Computed values

hybrid DFT (HSE06) predicts that A15 V$_{3}$Al has a density of states within about 0.4 eV of the Fermi level of 0.699 states/eV per atom, a spin polarisation near the Fermi level of -44.79 % and a largest spin moment on one atom of 0.557 μB.

DFT (r2SCAN) gives V$_{3}$Cr$_{2}$W$_{3}$ [Fmmm] a mean distance from Cr to its 8 nearest neighbours of 2.620 Å.